Calculated properties

With LAK on r2SCAN geometries, we obtain for an O atom (bonded to 2 Ga and 1 Zn; 3.03 Å from the defect) at interstitial H (charge -1; as a hydroxyl; nearest metals Zn at 2.3 Å, Zn at 2.4 Å, In at 3.0 Å, Ga at 3.0 Å and In at 3.0 Å) in amorphous InGaZnO4 (cooled at 270 K/ps) (remark: such values missed their lab check; a learned potential made the glass; metals trap two of the electrons, and in HSE06 such forms are almost never as stable as charge +1) a ¹⁷O QCC (C_Q) of 4.43 MHz. Calculations on an O atom (bonded to 2 Ga and 1 Zn; 3.63 Å from the defect) at an O vacancy holding one H (charge -1; as H on metal; the missing O was bonded to 3 Ga; nearest metals Ga at 1.7 Å, Ga at 1.8 Å, Ga at 2.2 Å, Zn at 2.9 Å and Ga at 3.1 Å) in amorphous gallium zinc oxide with an atomic Ga:Zn ratio of 2:1 with r2SCAN meta-GGA (remark: such values missed their lab check; a learned potential made the glass; metals trap two of the electrons) yield a ¹⁷O QCC (C_Q) of 5.10 MHz and an asymmetry parameter of the nuclear quadrupole interaction of 0.23. Calculations on an O atom (bonded to 3 In and 1 Zn at 2.04 to 2.31 Å) in amorphous indium zinc oxide with an atomic In:Zn ratio of 5:1 (pristine structure from quench run 3) with LAK on r2SCAN geometries (remark: such values missed their lab check; a learned potential made the glass) yield a ¹⁷O QCC (C_Q) of -1.83 MHz. With r2SCAN meta-GGA, we obtain for an O atom (bonded to 3 Ga; 2.88 Å from the defect) at an O vacancy holding one H (charge -1; as H on metal; the missing O was bonded to 1 In and 2 Ga; nearest metals Ga at 1.7 Å, Ga at 2.1 Å, Ga at 2.5 Å, In at 3.2 Å and In at 3.4 Å) in amorphous indium gallium zinc oxide with an atomic ratio of In:Ga:Zn = 1:2:1 (remark: such values missed their lab check; a learned potential made the glass; metals trap two of the electrons, and in HSE06 such forms are almost never as stable as charge +1; includes a lasting rearrangement of the glass) a ¹⁷O QCC (C_Q) of 5.50 MHz and an asymmetry parameter of the nuclear quadrupole interaction of 0.65. Calculations on an O atom (bonded to 1 In, 2 Ga and 1 Zn; 3.86 Å from the defect) at interstitial H (charge -1; as H on metal; nearest metals In at 1.8 Å, In at 2.3 Å, In at 2.7 Å, In at 3.0 Å and Ga at 3.2 Å) in amorphous indium gallium zinc oxide with an atomic ratio of In:Ga:Zn = 3:1:1 with HSE06 on r2SCAN geometries (remark: such values missed their lab check; a learned potential made the glass; usually not the lowest form at this charge; the sign means little, as η is near 1) yield a ¹⁷O QCC (C_Q) of 3.26 MHz. With r2SCAN with semicore states, we obtain for an O atom (bonded to 3 In and 1 Ga at 1.89 to 2.48 Å) in amorphous indium gallium zinc oxide with an atomic ratio of In:Ga:Zn = 2:1:1 (pristine structure from quench run 8) (remark: such values missed their lab check; a learned potential made the glass) a ¹⁷O QCC (C_Q) of -3.71 MHz. Calculations on an O atom (bonded to 2 Ga and 1 Zn at 1.85 to 1.98 Å) in amorphous gallium zinc oxide with an atomic Ga:Zn ratio of 1:1 (pristine structure from quench run 7) with LAK on r2SCAN geometries (remark: such values missed their lab check; a learned potential made the glass) yield a ¹⁷O QCC (C_Q) of 5.28 MHz. Calculations on an O atom (bonded to 2 In and 1 Ga; 2.73 Å from the defect) at an O vacancy (charge +2; the missing O was bonded to 2 In and 1 Ga; nearest metals Ga at 2.3 Å, In at 2.5 Å, In at 2.5 Å, Ga at 2.6 Å and In at 2.9 Å) in amorphous indium gallium oxide with an atomic In:Ga ratio of 3:1 with LAK on r2SCAN geometries (remark: such values missed their lab check; a learned potential made the glass) yield a ¹⁷O QCC (C_Q) of 4.96 MHz. Calculations on an O atom (bonded to 1 Ga and 3 Zn; to 1 Ga and 2 Zn without the defect; 2.89 Å from the defect) at an O vacancy holding one H (charge +1; as H on metal; the missing O was bonded to 4 Zn; nearest metals Zn at 1.6 Å, Zn at 2.0 Å, Zn at 2.1 Å, Zn at 2.9 Å and Zn at 3.5 Å) in amorphous Ga-Zn oxide (Ga:Zn = 1:5) with LAK on r2SCAN geometries (remark: such values missed their lab check; a learned potential made the glass) yield a ¹⁷O QCC (C_Q) of 3.58 MHz. With LAK on r2SCAN geometries, we obtain for an O atom (bonded to 1 Ga and 3 Zn; 3.94 Å from the defect) at interstitial H (charge -1; as H on metal; nearest metals Zn at 1.6 Å, Zn at 1.8 Å, Ga at 2.5 Å, Zn at 3.1 Å and Zn at 3.3 Å) in amorphous indium gallium zinc oxide with an atomic ratio of In:Ga:Zn = 1:3:6 (remark: such values missed their lab check; a learned potential made the glass; usually not the lowest form at this charge) a ¹⁷O QCC (C_Q) of 2.57 MHz. Calculations on an O atom (bonded to 2 Ga and 2 Zn at 1.87 to 2.26 Å) in amorphous In-Ga-Zn oxide (In:Ga:Zn = 1:3:2) (defect-free, quenched sample 6) with r2SCAN with semicore states (remark: such values missed their lab check; a learned potential made the glass) yield a ¹⁷O QCC (C_Q) of 3.05 MHz. Calculations on an O atom (bonded to 4 In; 3.74 Å from the defect) at interstitial H (charge -1; as a hydroxyl; nearest metals In at 2.5 Å, In at 2.6 Å, In at 2.7 Å, Ga at 2.8 Å and Ga at 3.1 Å) in amorphous In-Ga oxide (In:Ga = 2:1) with HSE06 on r2SCAN geometries (remark: such values missed their lab check; a learned potential made the glass; metals trap two of the electrons, and in HSE06 such forms are almost never as stable as charge +1; includes a lasting rearrangement of the glass) yield a ¹⁷O QCC (C_Q) of 1.64 MHz. Calculations on an O atom (bonded to 1 In and 2 Ga; to 3 Ga without the defect; 3.79 Å from the defect) at an O vacancy holding one H (charge -1; as H on metal; the missing O was bonded to 1 In, 1 Ga and 2 Zn; nearest metals Zn at 1.9 Å, Zn at 2.0 Å, Ga at 2.2 Å, In at 2.2 Å and Ga at 3.4 Å) in amorphous indium gallium zinc oxide with an atomic ratio of In:Ga:Zn = 1:4:1 with LAK on r2SCAN geometries (remark: such values missed their lab check; a learned potential made the glass; metals trap two of the electrons, and in HSE06 such forms are almost never as stable as charge +1; includes a lasting rearrangement of the glass) yield a ¹⁷O QCC (C_Q) of 5.32 MHz. With r2SCAN meta-GGA, we obtain for an O atom (bonded to 1 In and 3 Zn; 3.37 Å from the defect) at an O vacancy holding one H (charge +1; as H on metal; the missing O was bonded to 1 In and 3 Zn; nearest metals Zn at 1.9 Å, Zn at 2.0 Å, In at 2.3 Å, Zn at 2.6 Å and Zn at 3.4 Å) in amorphous In-Zn oxide (In:Zn = 1:2) (remark: such values missed their lab check; a learned potential made the glass) a ¹⁷O QCC (C_Q) of -1.88 MHz and an asymmetry parameter of the nuclear quadrupole interaction of 0.79. Calculations on an O atom (bonded to 1 In and 3 Ga; to 2 In and 1 Ga without the defect; 3.77 Å from the defect) at an O vacancy (charge +2; the missing O was bonded to 3 Ga; nearest metals Ga at 1.8 Å, Ga at 1.9 Å, Ga at 3.3 Å, Ga at 3.5 Å and Ga at 3.6 Å) in amorphous In-Ga oxide (In:Ga = 1:5) with LAK on r2SCAN geometries (remark: such values missed their lab check; a learned potential made the glass; includes a lasting rearrangement of the glass) yield a ¹⁷O QCC (C_Q) of -3.35 MHz. Calculations on an O atom (bonded to 3 Zn at 1.87 to 1.91 Å) in amorphous Ga-Zn oxide (Ga:Zn = 1:2) (defect-free, quenched sample 7) with r2SCAN with semicore states (remark: such values missed their lab check; a learned potential made the glass) yield a ¹⁷O QCC (C_Q) of 3.68 MHz.